Calculations on ordered MgS₀.₂Se₀.₂Te₀.₆ [R3m] ([0001] axis strained uniaxially by -0.8%) with GW (G₀W₀@PBEsol) yield a theoretical smallest direct gap of 2.854 eV.